First-principles data

transition-state theory on RPBE with PBEsol's prefactor run on single Ir adatom on Ir(111) with 25% of the surface-layer atoms replaced by Mn (remark: not checked against measurements; the added element's arrangement is assumed) finished: single-path hopping rate in the most favourable direction at 25 °C = 10000 s⁻¹, single-path hopping rate in the most favourable direction at 100 °C = 500000 s⁻¹, single-path hopping rate in the most favourable direction at 250 °C = 4.1e+07 s⁻¹, single-path hopping rate in the most favourable direction at 400 °C = 4.7e+08 s⁻¹